Relaxed structures from a DFT study of these cases:
- MoCl5 adsorbed on a full inhibitor layer of 1-octanethiol (bound by OctSH → C8H17S* + ½ H2; 6.1 per nm²) on bare W(110)
- the reaction [C8H17S]* + MoCl5 → Cl* + [C8H17S]MoCl4 at a full inhibitor layer of 1-octanethiol (bound by OctSH → C8H17S* + ½ H2; 6.1 per nm²) on bare W(110)
- the reaction MoCl5 → MoCl4* + Cl* at a full inhibitor layer of 1-octanethiol (bound by OctSH → C8H17S* + ½ H2; 6.1 per nm²) on bare W(110)
- MoCl5 adsorbed on a full inhibitor layer of 1-octanethiol (bound by OctSH → C8H17S* + ½ H2; 6.1 per nm²), less one molecule per cell, on bare W(110)
- the reaction MoCl5 → MoCl5* (between the inhibitors) at a full inhibitor layer of 1-octanethiol (bound by OctSH → C8H17S* + ½ H2; 6.1 per nm²), less one molecule per cell, on bare W(110)
- the reaction [C8H17S]* + MoCl5 → Cl* + [C8H17S]MoCl4* at a full inhibitor layer of 1-octanethiol (bound by OctSH → C8H17S* + ½ H2; 6.1 per nm²), less one molecule per cell, on bare W(110)

They can include metastable forms and reference structures, such as a clean host or a free molecule. Learned potentials proposed many of the starting structures, and made any amorphous part.

A slab (C64H136S8W84), relaxed in r2SCAN+rVV10 with the first 42 atoms held:
292
Lattice="12.9382 0 0 -5.9863 11.47 0 0 0 32.5" pbc="T T F"
W 3.862 0.273 6
W 11.586 0.819 6
W 6.373 1.365 6
W 1.159 1.912 6
W 8.883 2.458 6
W 3.669 3.004 6
W -1.545 3.55 6
W 6.179 4.096 6
W 0.965 4.643 6
W 8.69 5.189 6
W 3.476 5.735 6
W -1.738 6.281 6
W 5.986 6.827 6
W 0.772 7.374 6
W 8.497 7.92 6
W 3.283 8.466 6
W -1.931 9.012 6
W 5.793 9.558 6
W 0.579 10.104 6
W -4.635 10.651 6
W 3.09 11.197 6
W 0 0 8.235
W 7.724 0.546 8.235
W 2.51 1.092 8.235
W 10.235 1.639 8.235
W 5.021 2.185 8.235
W -0.193 2.731 8.235
W 7.531 3.277 8.235
W 2.317 3.823 8.235
W 10.042 4.37 8.235
W 4.828 4.916 8.235
W -0.386 5.462 8.235
W 7.338 6.008 8.235
W 2.124 6.554 8.235
W -3.09 7.101 8.235
W 4.635 7.647 8.235
W -0.579 8.193 8.235
W 7.145 8.739 8.235
W 1.931 9.285 8.235
W -3.283 9.832 8.235
W 4.441 10.378 8.235
W -0.772 10.924 8.235
W 0.757 7.374 10.444
W -1.932 8.999 10.416
W 3.864 0.269 10.462
W 11.585 0.822 10.482
W 6.379 1.367 10.456
W 1.154 1.905 10.5
W 8.903 2.465 10.471
W 3.684 3.013 10.48
W -1.553 3.542 10.476
W 6.195 4.086 10.451
W 0.967 4.646 10.493
W 8.695 5.194 10.462
W 3.472 5.732 10.485
W -1.731 6.277 10.467
W 5.971 6.824 10.484
W 8.496 7.922 10.477
W 3.268 8.46 10.484
W 5.8 9.581 10.484
W 0.578 10.103 10.459
W -4.635 10.652 10.464
W 3.095 11.202 10.469
W 7.697 0.529 12.589
W 7.517 3.298 12.626
W 7.335 5.997 12.605
W -0.606 8.24 12.614
W 1.944 9.347 12.626
W -3.242 9.813 12.591
W -0.745 10.943 12.604
W 2.591 1.134 12.669
W 10.212 1.668 12.726
W 5.017 2.146 12.662
W -0.182 2.759 12.675
W 2.291 3.798 12.701
W 10.058 4.397 12.678
W 4.836 4.902 12.742
W -0.42 5.474 12.667
W 2.064 6.595 12.694
W -3.108 7.088 12.679
W 4.657 7.748 12.668
W 7.137 8.707 12.68
W 4.402 10.38 12.684
W 6.966 11.44 12.79
S 3.779 6.304 14.384
S -4.116 11.069 14.391
S 5.906 3.477 14.503
S 0.288 7.065 14.498
S 8.185 7.367 14.504
S 11.318 0.011 14.634
S 9.594 3.05 14.68
S 0.928 3.62 14.714
H 2.158 1.843 15.806
H 7.956 5.333 15.811
H -1.586 6.436 15.834
H 4.447 9.567 15.828
H 6.213 9.585 15.849
H 5.688 1.554 15.931
H 6.505 6.363 15.904
H 4.258 2.602 16.022
H -1.52 4.005 15.989
C 7.597 6.353 15.97
C 5.321 10.197 16.001
H 0.408 1.687 16.052
H 11.316 2.237 16.135
C 1.249 2.384 16.066
C 5.352 2.587 16.055
C 10.743 3.167 16.142
H 2.301 5.574 16.064
C 3.365 5.813 16.111
C -0.521 6.503 16.076
H -0.126 5.497 16.236
H -4.482 9.603 16.164
C -4.176 10.651 16.186
H 3.918 4.884 16.26
H -2.066 10.295 16.476
H -4.98 11.247 16.62
H 3.377 0.4 17.035
H 3.114 7.747 17.023
C -2.89 10.814 16.978
C 3.672 6.82 17.195
H 4.735 7.084 17.179
H -0.766 8.351 17.168
C 5.915 3.244 17.298
H 7.008 3.191 17.272
H 5.667 4.313 17.301
H 9.207 6.93 17.264
C 8.11 6.976 17.253
C -0.238 7.397 17.268
H 0.832 7.635 17.312
H 7.849 8.039 17.261
H 12.001 0.225 17.39
H 9.136 2.529 17.408
C 1.36 3.101 17.397
C 9.923 3.294 17.412
H 2.279 3.697 17.411
H 9.412 4.264 17.422
C 5.279 10.881 17.354
H 0.535 3.816 17.49
H 4.299 11.353 17.485
H -3.102 9.149 18.335
H 4.895 9.031 18.359
H 6.58 9.506 18.355
C -3.151 10.243 18.38
H 2.229 5.944 18.531
C 3.296 6.199 18.542
C 7.554 6.345 18.525
H -1.716 6.422 18.502
H 6.459 6.418 18.518
C -0.648 6.675 18.549
C 5.561 9.891 18.477
H 2.174 1.47 18.555
H 5.679 1.543 18.6
H 0.427 1.595 18.63
C 1.35 2.188 18.617
H 4.29 2.614 18.561
C 5.389 2.6 18.577
H 3.826 5.242 18.643
H 7.785 5.275 18.553
H -0.119 5.714 18.586
H 11.206 2.137 18.689
C 10.754 3.136 18.68
H -1.353 3.849 18.671
H -4.19 10.477 18.653
H -1.228 10.44 19.375
H 3.715 0.365 19.545
C -2.273 10.739 19.525
H 9.732 0.382 19.702
H 3.032 7.991 19.711
H 7.873 8.096 19.74
H 3.26 10.172 19.723
C 5.882 3.297 19.838
H 5.6 4.357 19.802
H 9.192 6.945 19.784
C 3.59 7.048 19.769
C 8.095 7.021 19.779
H 4.651 7.324 19.788
C -0.365 7.428 19.841
H 9.068 2.672 19.932
C 1.464 2.986 19.908
H 6.979 3.284 19.854
H 2.399 3.56 19.894
H 0.659 3.732 19.937
H 0.695 7.714 19.875
H -0.936 8.362 19.862
C 5.385 10.445 19.887
C 9.945 3.332 19.954
H 9.553 4.358 19.982
H 6.081 11.278 20.055
C 3.954 10.889 20.183
H 5.668 9.664 20.605
H -2.789 9.113 20.847
C -2.803 10.211 20.857
H -3.864 10.486 20.935
H -0.119 5.659 21.029
H 2.18 6.021 21.033
H -1.757 6.274 21.006
H 4.252 2.682 21.098
C 5.35 2.677 21.121
H 3.809 5.385 21.108
H 7.765 5.368 21.117
C 3.236 6.321 21.059
C 7.546 6.441 21.074
H 6.451 6.521 21.074
C -0.705 6.587 21.064
H 2.226 1.413 21.163
H 0.48 1.563 21.191
H 5.644 1.62 21.164
H 11.125 2.03 21.185
C 1.41 2.146 21.175
C 10.743 3.057 21.219
H -1.313 3.706 21.24
H 7.86 0.731 21.486
H 1.563 10.477 21.468
C 3.64 10.983 21.668
C 2.169 11.253 21.953
H 3.922 0.334 22.111
H 10.239 0.293 22.136
H -1.029 10.394 22.077
C -2.081 10.708 22.102
H 3.931 10.044 22.155
H 5.56 4.449 22.328
H 9.198 7.047 22.31
C 3.499 7.135 22.316
C 8.101 7.121 22.318
H 4.547 7.468 22.326
H 2.894 8.051 22.291
H 7.876 8.195 22.282
C 1.502 2.989 22.439
C 5.83 3.386 22.381
H 6.926 3.362 22.418
H 2.427 3.58 22.414
H 0.686 3.721 22.442
C -0.462 7.276 22.398
H 9.035 2.648 22.466
C 9.944 3.263 22.498
H 9.602 4.307 22.542
H 0.587 7.597 22.462
H -1.062 8.191 22.452
H -2.799 9.114 23.357
C -2.742 10.208 23.382
H -3.783 10.555 23.398
C 1.861 11.288 23.442
H -0.176 5.475 23.521
H -1.831 6.04 23.497
H 4.173 2.799 23.611
H 3.786 5.438 23.597
H 7.793 5.456 23.64
H 2.15 6.053 23.591
C -0.791 6.379 23.584
C 3.201 6.366 23.595
C 7.568 6.528 23.615
H 6.474 6.601 23.619
H 0.8 11.451 23.633
H 2.277 1.449 23.714
H 0.533 1.582 23.74
H 5.549 1.726 23.706
C 1.455 2.173 23.723
C 5.267 2.783 23.66
H -1.257 3.474 23.737
H 10.982 1.871 23.763
C 10.728 2.937 23.762
H 8.405 0.616 23.941
H 2.142 10.344 23.918
H 3.984 0.271 24.731
H -0.999 10.294 24.668
C -2.032 10.652 24.652
C 5.734 3.491 24.924
H 5.433 4.542 24.925
C -0.578 7.048 24.933
H 9.224 7.111 24.889
C 3.498 7.163 24.856
C 8.134 7.201 24.858
H 4.554 7.444 24.904
H 2.914 8.087 24.883
H 7.895 8.268 24.871
C 1.542 3.032 24.978
C 9.979 3.291 25.038
H 6.823 3.466 25.007
H 2.466 3.616 24.991
H 0.71 3.74 25.029
H 0.457 7.382 25.045
H -1.221 7.924 25.043
H 9.039 2.737 25.108
H 9.735 4.357 25.065
H -2.529 10.267 25.545
H 5.32 3.024 25.821
H -0.799 6.367 25.758
H 3.263 6.595 25.758
H 7.737 6.756 25.772
H 1.518 2.424 25.885
H 10.566 3.06 25.929

A slab (C64Cl5H136MoS8W84, net moment 0.7 μB), relaxed in r2SCAN+rVV10 with the first 42 atoms held:
298
Lattice="12.9382 0 0 -5.9863 11.47 0 0 0 37.5" pbc="T T F"
W 3.862 0.273 6
W 11.586 0.819 6
W 6.373 1.365 6
W 1.159 1.912 6
W 8.883 2.458 6
W 3.669 3.004 6
W -1.545 3.55 6
W 6.179 4.096 6
W 0.965 4.643 6
W 8.69 5.189 6
W 3.476 5.735 6
W -1.738 6.281 6
W 5.986 6.827 6
W 0.772 7.374 6
W 8.497 7.92 6
W 3.283 8.466 6
W -1.931 9.012 6
W 5.793 9.558 6
W 0.579 10.104 6
W -4.635 10.651 6
W 3.09 11.197 6
W 0 0 8.235
W 7.724 0.546 8.235
W 2.51 1.092 8.235
W 10.235 1.639 8.235
W 5.021 2.185 8.235
W -0.193 2.731 8.235
W 7.531 3.277 8.235
W 2.317 3.823 8.235
W 10.042 4.37 8.235
W 4.828 4.916 8.235
W -0.386 5.462 8.235
W 7.338 6.008 8.235
W 2.124 6.554 8.235
W -3.09 7.101 8.235
W 4.635 7.647 8.235
W -0.579 8.193 8.235
W 7.145 8.739 8.235
W 1.931 9.285 8.235
W -3.283 9.832 8.235
W 4.441 10.378 8.235
W -0.772 10.924 8.235
W 6.182 4.084 10.443
W 8.679 5.163 10.445
W 0.764 7.388 10.45
W 3.301 8.454 10.446
W 3.852 0.265 10.473
W 11.571 0.813 10.456
W 6.37 1.357 10.486
W 1.153 1.9 10.482
W 8.876 2.456 10.493
W 3.679 3.019 10.475
W -1.548 3.545 10.468
W 0.963 4.657 10.491
W 3.472 5.727 10.467
W -1.726 6.307 10.469
W 5.982 6.81 10.481
W 8.5 7.928 10.47
W -1.925 9.025 10.454
W 5.797 9.585 10.484
W 0.572 10.108 10.465
W -4.646 10.647 10.467
W 3.104 11.207 10.503
W 2.568 1.163 12.63
W 5.012 2.167 12.649
W -0.2 2.729 12.613
W 10.123 4.483 12.592
W 7.342 5.996 12.639
W -3.112 7.045 12.583
W 4.684 7.68 12.579
W 1.977 9.275 12.595
W -3.29 9.833 12.646
W 7.661 0.513 12.696
W 10.247 1.651 12.749
W 7.522 3.3 12.715
W 2.293 3.794 12.681
W -0.365 5.451 12.709
W 2.091 6.573 12.663
W -0.533 8.242 12.738
W 7.131 8.671 12.695
W -0.787 10.979 12.749
W 4.857 4.879 12.76
W 4.445 10.4 12.751
W 6.939 11.464 12.758
S 9.278 3.274 14.396
S 3.76 6.283 14.363
S -4.24 11.197 14.406
S 0.665 3.967 14.531
Cl -2.404 8.337 14.471
S 11.345 0.417 14.577
S 5.691 3.468 14.602
S 7.66 7.311 14.679
S 0.584 7.477 14.768
Cl 3.283 9.363 14.763
Mo 0.907 9.95 14.861
Cl 7.712 0.72 15.124
Cl -1.192 10.972 15.22
H -1.392 6.331 15.651
H 4.601 1.712 15.875
H 0.416 1.965 15.858
H 5.579 7.258 15.884
H 3.73 3.25 15.975
C 4.71 2.776 16.057
C 0.203 3.01 16.087
H 2.552 5.293 16.114
H 6.534 5.778 16.111
C -0.469 6.687 16.115
C 6.572 6.871 16.096
H -3.97 9.522 16.055
C -4.421 10.512 16.13
H -0.879 3.137 16.161
C 9.145 3.105 16.236
C 3.436 5.932 16.164
H 5.302 10.103 16.19
H 7.441 10.379 16.234
H 3.867 11.137 16.297
C 4.956 11.137 16.254
H 9.674 2.174 16.433
H 8.082 2.909 16.358
H 0.111 5.815 16.407
H 4.29 5.332 16.474
H 2.435 7.767 16.758
H 9.042 5.123 17.015
H -1.222 8.514 16.98
H -2.294 4.405 17.135
C 3.225 7.103 17.106
H -2.752 11.435 17.133
C 9.574 4.186 17.206
H 4.128 7.717 17.173
H 6.409 2.579 17.33
H 1.984 3.203 17.27
C 0.933 3.503 17.326
H 0.938 4.595 17.348
C -0.652 7.628 17.28
C -3.823 11.292 17.282
H 1.718 0.818 17.358
C 5.421 3.049 17.363
C 7.14 7.43 17.391
H 8.237 7.409 17.353
Cl 1.37 10.148 17.368
C 11.493 0.358 17.473
H 12.584 0.369 17.478
H 11.177 1.404 17.505
H 5.588 4.126 17.491
H 6.863 8.486 17.481
H 0.326 8.012 17.567
H -2.354 6.823 18.375
H 3.604 2.676 18.491
H 1.817 6.239 18.485
C 2.863 6.564 18.493
C -1.279 6.996 18.518
H -3.603 9.511 18.473
H 4.816 1.415 18.626
C 4.682 2.501 18.585
C 0.326 3.024 18.643
H -0.759 3.184 18.622
H 8.133 3.452 18.62
C 9.218 3.608 18.587
H 7.088 5.659 18.613
H 5.583 6.555 18.609
C 6.673 6.675 18.63
C -4.06 10.504 18.574
H 9.651 2.601 18.659
H 3.451 5.659 18.706
H -0.833 6.007 18.689
H 5.298 10.049 18.675
H -5.136 10.323 18.698
H 3.884 11.078 18.675
C 4.98 11.101 18.712
H 0.467 1.946 18.753
H 2.474 8.462 19.444
C 3.063 7.557 19.634
H -1.517 8.844 19.612
C -1.031 7.869 19.747
H 4.113 7.878 19.66
H 2.001 3.687 19.837
C 9.633 4.388 19.825
H -2.221 4.544 19.828
H 0.653 4.799 19.817
H 9.182 5.387 19.817
H 0.043 8.088 19.801
C -3.526 11.18 19.83
H -2.435 11.267 19.767
H 2.079 0.738 19.884
C 5.181 3.146 19.874
H 6.276 3.089 19.903
C 0.905 3.733 19.862
H 4.939 4.217 19.853
C 7.078 7.375 19.917
H 8.166 7.527 19.923
H 6.642 8.384 19.93
C 11.435 0.259 20.012
H 12.531 0.264 20.048
H 11.136 1.314 20.034
H 1.614 6.694 20.97
C 2.686 6.931 20.971
H 3.527 2.456 21.076
C 4.621 2.524 21.145
H 9.655 2.635 21.074
H 8.134 3.494 21.084
C 9.221 3.644 21.093
H 3.198 5.962 21.068
H -1.062 6.221 21.12
H -2.567 7.109 21.063
C -1.476 7.236 21.056
H -3.486 9.419 21.069
H -5 10.29 21.122
C -3.911 10.43 21.1
H 4.981 1.492 21.231
H 0.699 2.098 21.244
H -0.699 3.142 21.167
C 0.398 3.151 21.174
H 7.101 5.629 21.177
H 5.573 6.482 21.166
C 6.66 6.634 21.177
H 5.207 9.971 21.225
H 3.815 11.033 21.227
C 4.912 11.029 21.25
H 2.481 8.738 22.136
C 3.007 7.776 22.197
H 4.077 8.02 22.206
H 4.577 4.317 22.336
C -1.048 8.015 22.293
H 0.042 8.144 22.279
H -1.469 9.028 22.26
H 2.1 0.674 22.4
C 4.996 3.304 22.399
H 6.086 3.437 22.432
C 0.883 3.895 22.409
H 1.98 3.956 22.399
C 9.619 4.333 22.39
H -2.232 4.478 22.412
H 0.529 4.933 22.372
H 9.185 5.341 22.42
H 6.618 8.373 22.443
C -3.475 11.126 22.382
H -2.385 11.25 22.383
C 11.391 0.194 22.542
C 7.056 7.366 22.451
H 8.144 7.52 22.459
H 12.489 0.188 22.555
H 11.104 1.253 22.557
H 3.145 6.094 23.523
H 1.567 6.835 23.483
C 2.638 7.066 23.494
H 3.445 2.497 23.648
H 9.614 2.552 23.595
H 8.099 3.424 23.606
C 9.187 3.561 23.63
H -1.059 6.31 23.597
H -2.552 7.214 23.604
C -1.461 7.33 23.59
H -3.473 9.381 23.634
H -4.991 10.243 23.625
C -3.904 10.388 23.643
H 0.79 2.214 23.742
C 4.531 2.643 23.69
H -0.672 3.166 23.699
C 0.421 3.247 23.707
H 7.069 5.635 23.723
H 5.55 6.499 23.711
C 6.637 6.643 23.723
H 4.965 1.639 23.755
H 5.164 9.918 23.762
H 3.785 10.991 23.78
C 4.881 10.977 23.793
C 2.979 7.859 24.747
H 2.484 8.834 24.743
H 4.054 8.039 24.82
C -1.004 8.068 24.84
C 4.896 3.443 24.933
C 9.589 4.246 24.93
H 4.463 4.447 24.896
H 0.085 8.144 24.872
H -1.406 9.084 24.865
C -3.503 11.108 24.923
H 2.025 0.63 24.978
H 5.979 3.56 25.021
C 0.873 3.996 24.953
H 1.963 4.076 24.989
H -2.265 4.364 24.994
H 0.471 5.013 24.968
H 9.148 5.243 25
C 7.047 7.382 24.989
H 8.131 7.518 25.03
H 6.596 8.378 25.027
H -2.421 11.251 24.972
C 11.378 0.14 25.08
H 12.47 0.11 25.124
H 11.078 1.189 25.148
H 2.668 7.33 25.651
H -1.33 7.559 25.749
H 4.536 2.958 25.843
H 9.263 3.675 25.803
H -3.808 10.55 25.811
H 0.544 3.494 25.865
H 6.742 6.843 25.888
H 5.008 11.095 25.963

A slab (C56ClH119S7W84), relaxed in r2SCAN+rVV10 with the first 42 atoms held:
267
Lattice="12.9382 0 0 -5.9863 11.47 0 0 0 37.5" pbc="T T F"
W 3.862 0.273 6
W 11.586 0.819 6
W 6.373 1.365 6
W 1.159 1.912 6
W 8.883 2.458 6
W 3.669 3.004 6
W -1.545 3.55 6
W 6.179 4.096 6
W 0.965 4.643 6
W 8.69 5.189 6
W 3.476 5.735 6
W -1.738 6.281 6
W 5.986 6.827 6
W 0.772 7.374 6
W 8.497 7.92 6
W 3.283 8.466 6
W -1.931 9.012 6
W 5.793 9.558 6
W 0.579 10.104 6
W -4.635 10.651 6
W 3.09 11.197 6
W 0 0 8.235
W 7.724 0.546 8.235
W 2.51 1.092 8.235
W 10.235 1.639 8.235
W 5.021 2.185 8.235
W -0.193 2.731 8.235
W 7.531 3.277 8.235
W 2.317 3.823 8.235
W 10.042 4.37 8.235
W 4.828 4.916 8.235
W -0.386 5.462 8.235
W 7.338 6.008 8.235
W 2.124 6.554 8.235
W -3.09 7.101 8.235
W 4.635 7.647 8.235
W -0.579 8.193 8.235
W 7.145 8.739 8.235
W 1.931 9.285 8.235
W -3.283 9.832 8.235
W 4.441 10.378 8.235
W -0.772 10.924 8.235
W 11.576 0.817 10.449
W 0.755 7.374 10.43
W 3.861 0.26 10.474
W 6.379 1.381 10.473
W 1.162 1.896 10.483
W 8.888 2.472 10.477
W 3.682 3.018 10.481
W -1.548 3.539 10.467
W 6.182 4.097 10.466
W 0.963 4.648 10.478
W 8.679 5.176 10.466
W 3.473 5.734 10.467
W -1.743 6.29 10.468
W 5.978 6.822 10.494
W 8.504 7.923 10.494
W 3.275 8.462 10.462
W -1.919 8.998 10.453
W 5.796 9.571 10.481
W 0.581 10.106 10.458
W -4.633 10.643 10.492
W 3.1 11.212 10.472
W 7.707 0.505 12.593
W -0.2 2.711 12.596
W 10.079 4.439 12.607
W 2.084 6.585 12.611
W -0.539 8.209 12.614
W 1.925 9.314 12.61
W -0.723 10.979 12.613
W 2.587 1.157 12.67
W 5.021 2.156 12.67
W 7.521 3.288 12.742
W 2.295 3.797 12.686
W -0.372 5.445 12.678
W 7.349 6.023 12.658
W -3.081 7.061 12.668
W 4.641 7.729 12.67
W 7.138 8.693 12.701
W -3.212 9.813 12.688
W 4.406 10.35 12.65
W 6.945 11.465 12.743
W 10.253 1.639 12.757
W 4.801 4.917 12.772
S 3.624 6.346 14.389
S -4.232 11.176 14.395
S 9.264 3.204 14.452
S 0.643 4.064 14.508
S 11.198 0.177 14.556
S 5.755 3.515 14.586
Cl -2.068 8.321 14.624
S 7.711 7.378 14.685
H 0.538 1.97 15.707
H 3.541 10.293 15.703
H 4.983 1.569 15.842
H -1.007 2.835 15.801
H 5.574 7.305 15.813
C 0.076 2.94 15.904
H 3.848 2.927 15.934
C 4.899 2.641 16.03
H 5.191 9.686 15.96
C 4.561 10.581 15.969
H 2.679 5.053 16.093
H 9.579 5.822 16.082
C 6.571 6.964 16.09
H -4.4 9.602 16.125
C -4.526 10.687 16.149
C 9.21 3.71 16.245
C 3.4 5.872 16.155
H 6.569 5.872 16.16
H -1.908 4.869 16.276
H -5.584 10.912 16.307
H 8.141 3.836 16.437
H 4.361 5.476 16.483
C 9.992 4.956 16.61
H 2.002 7.431 16.669
H 9.562 2.834 16.798
H -2.608 11.101 17.046
C 2.91 6.971 17.074
H 3.663 7.764 17.146
H 9.976 0.767 17.196
H 2.217 0.947 17.195
C 0.481 3.528 17.236
C -3.666 11.326 17.219
C 5.523 3.07 17.345
H 1.576 3.565 17.3
H 5.682 4.155 17.339
H 0.136 4.568 17.288
C 4.647 11.362 17.261
H 11.649 0.287 17.384
H 6.517 2.62 17.444
H 8.156 7.501 17.436
C 7.065 7.602 17.374
H 6.861 8.678 17.351
C 9.922 5.155 18.124
H -2.633 7.279 18.232
H -1.152 2.666 18.35
H -1.192 6.292 18.349
H 0.334 1.743 18.446
C -0.063 2.765 18.438
H 3.649 3.054 18.411
H 8.87 5.251 18.425
H 1.727 5.761 18.405
H 3.23 10.23 18.432
C 2.647 6.352 18.45
H 4.874 9.623 18.51
C 4.278 10.545 18.493
C 4.681 2.711 18.567
H 10.289 4.248 18.624
H 5.35 7.036 18.561
C 6.445 7 18.627
H -3.918 9.696 18.603
C -4.13 10.772 18.569
H -5.225 10.855 18.621
H 4.627 1.622 18.672
H 3.447 5.631 18.669
H 6.709 5.936 18.685
C -2.242 6.35 18.666
H 1.78 8.067 19.448
C 2.565 7.32 19.621
H 9.953 0.803 19.74
C 0.288 3.466 19.743
H -0.076 4.501 19.696
H 3.505 7.88 19.7
H 11.567 0.134 19.829
H 2.259 1.051 19.763
C 5.226 3.335 19.848
H 1.381 3.542 19.829
H 5.193 4.428 19.755
H -2.457 11.314 19.826
C 4.52 11.326 19.779
C -3.547 11.44 19.806
C 6.9 7.705 19.896
H 7.997 7.754 19.907
H 6.56 8.749 19.877
H 6.287 3.075 19.96
C -2.321 6.41 20.188
H -2.057 8.537 20.407
H 9.562 6.402 20.491
H -0.57 7.617 20.549
H -1.891 5.489 20.605
C -1.633 7.611 20.821
H -1.363 2.733 20.915
H 1.293 6.142 20.897
C 2.3 6.576 20.926
H 0.089 1.761 21.04
C -0.27 2.797 20.989
H 3.397 3.108 20.96
H 2.986 5.72 20.993
H 3.068 10.337 21.022
C 4.14 10.568 21.041
H -5.246 10.914 21.017
C 4.469 2.912 21.1
H 5.316 6.949 21.138
H 4.654 9.598 21.05
C -4.15 10.869 21.085
H 4.559 1.827 21.227
H 6.787 5.999 21.198
C 6.412 7.03 21.168
H -3.906 9.801 21.155
H 1.845 8.334 22.086
H -0.268 4.56 22.22
C 2.449 7.424 22.181
H 11.545 0.065 22.334
H 9.973 0.834 22.308
H 1.984 1.156 22.327
C 0.115 3.532 22.265
H 1.209 3.629 22.309
H 4.783 4.693 22.271
C -1.772 7.623 22.339
H 3.486 7.769 22.269
C 4.481 11.324 22.318
C 2.284 0.101 22.359
H 3.379 0.11 22.41
C 4.94 3.611 22.369
C 6.833 7.759 22.435
H 6.474 8.797 22.399
H 6.023 3.474 22.484
H 7.928 7.828 22.463
H -2.838 7.597 22.598
H -1.547 9.758 22.619
H -1.344 6.699 22.744
H -0.046 8.852 22.797
C -1.119 8.828 23
H 0.999 6.375 23.365
C 2.052 6.67 23.443
H 11.462 2.78 23.499
C -0.384 2.863 23.537
H 3.148 3.214 23.484
H 2.619 5.732 23.49
H -0.008 1.835 23.572
C 4.231 3.108 23.62
H 4.568 9.586 23.574
H -3.969 9.858 23.624
H 3.015 10.386 23.579
C 4.095 10.574 23.586
H -5.355 10.92 23.567
C -4.259 10.915 23.616
H 4.412 2.033 23.726
H 6.699 6.058 23.739
H 5.243 7.022 23.673
C 6.337 7.092 23.709
H -1.253 8.817 24.084
C 2.265 7.464 24.724
H 1.684 8.39 24.713
C 0.034 3.607 24.799
H -0.374 4.621 24.809
H 4.445 4.898 24.831
H 11.55 0.01 24.901
C 2.192 0.113 24.902
H 9.986 0.821 24.91
H 1.914 1.17 24.922
H 1.123 3.694 24.86
C 4.659 3.828 24.892
H 3.315 7.74 24.85
C 4.484 11.312 24.859
H 3.279 0.058 24.997
C 6.765 7.825 24.973
H 6.399 8.856 24.973
H 5.733 3.718 25.062
H 7.855 7.865 25.051
H 1.962 6.891 25.603
H -0.312 3.098 25.7
H 4.141 3.433 25.768
H 4.199 10.752 25.752
H -4.231 11.105 25.782
H 6.385 7.335 25.872

A molecule (C8Cl4H17MoS, net moment 1 μB), relaxed in r2SCAN+rVV10:
31
C8Cl4H17MoS
C -0.835 -2.694 2.398
C -0.396 -1.244 2.552
C 0.709 -0.859 1.577
C 1.126 0.602 1.695
C 2.24 1.019 0.733
C 1.941 0.748 -0.743
C 0.632 1.375 -1.212
C 0.377 1.081 -2.681
S -1.245 1.705 -3.237
H 0.001 -3.376 2.573
H -1.208 -2.88 1.389
H -1.628 -2.952 3.101
H -1.255 -0.582 2.392
H -0.057 -1.062 3.577
H 0.36 -1.069 0.56
H 1.583 -1.504 1.738
H 1.458 0.798 2.72
H 0.246 1.237 1.544
H 3.162 0.493 1
H 2.445 2.086 0.867
H 2.77 1.126 -1.351
H 1.897 -0.331 -0.922
H -0.198 0.974 -0.627
H 0.646 2.457 -1.046
H 0.429 0.014 -2.893
H 1.089 1.605 -3.325
Mo -2.972 0.444 -2.576
Cl -1.605 -1.235 -1.721
Cl -4.323 2.103 -3.456
Cl -3.714 -1.004 -4.138
Cl -3.673 0.925 -0.489
